First-principles data

Formula	System	Functional	Result
the second transition state in the aqueous cleavage of the V-O bond of VO(OH)2-OVO(OH)2 (a cluster model of V2O5) by HF2⁻	3 further explicit waters, etchant at 1 mol/L, a path on which the metal first binds the new group; at this point: V-F forms and H transfer	B3LYP-D4/C-PCM	V–O(leaving group) distance 1.869 Å; magnitude of the imaginary vibrational frequency 83 cm⁻¹; incipient V–F bond length 2.491 Å; angle of the bond being formed to the leaving-group bond 76 degrees
the third transition state in the aqueous cleavage of the V-O bond of VO(OH)2-OVO(OH)2 (a cluster model of V2O5) by HF with H3O⁺	3 further explicit waters, etchant at 1 mol/L, its parts already together, a path on which the metal first binds the new group; at this point: V-O breaks	B3LYP-D4/C-PCM	V–O(leaving group) distance 3.155 Å; magnitude of the imaginary vibrational frequency 46 cm⁻¹
gaseous VOF3⁺	doublet, cation of: trifluorooxovanadium	ωB97X-D3(BJ)	distance between the vanadium and oxygen atoms 1.719 Å; V–F distance (center to ligand) 1.650 Å; smallest F–V–F bond angle 108 degrees; largest angle subtended at V by two F atoms 114 degrees; minimum F-V-O angle 106 degrees; maximum bond angle θ(F-V-O) 109 degrees
gaseous V(OMe)2	name: dimethoxovanadium	ωB97X-D3(BJ)	V–O distance (center to ligand) 1.781 Å; angle O-V-O 179 degrees
reaction intermediate for cleavage of the V–O bond in VO(OH)2-OVO(OH)2 (V2O5 cluster model) by HCl in aqueous solution	3 further explicit waters, etchant at 1 mol/L, its parts already together, a path on which the metal first binds the new group; at this point: with the bond whole and a new group other than water on the metal	B3LYP-D4/C-PCM	V–O(leaving group) distance 1.889 Å; new V–Cl bond length 2.225 Å; entering group–reaction centre–leaving group bond angle 110 degrees